DFT results

DFT-PBEsol predicts that vacancy-mediated vanadium diffusion on the Ir sublattice in face-centered cubic Ir (path: the lowest for long-range travel) (remark: a rival form or path lies close; this method missed its lab check) has a lowest principal value of the elastic dipole difference, saddle point minus orientation-averaged ground state (positive = expansive) of -0.6 eV, a middle principal value of the elastic dipole difference between the transition state and the orientational average of the ground state, positive for expansion of 4.7 eV and a maximum eigenvalue of the elastic dipole difference P$_{saddle}$ − ⟨P$_{gs}$⟩, with ⟨ ⟩ the average over orientations (positive = expansive) of 17.3 eV.
HSE06-D3(BJ)//r2SCAN+rVV10 predicts that the ligand transfer F* + AlCl(CH3)2 → CH3* + AlFCl(CH3), which hands CH3 to a top Sn atom (originally bonded to 5 O and 1 F) on fluorinated rutile SnO$_2$(110) surface with F coverage of 9.3 nm⁻² (1.29 nm² surface cell) (remark: not checked against measurements; other bonds change too; sensitive to the slab's thickness) has an energy change of reaction, separated reactants to products after desorption of -1.53 eV, a reaction energy from the separated reactants to the adsorbed products, before desorption of -1.97 eV and an E$_{des}$(product) of 0.45 eV.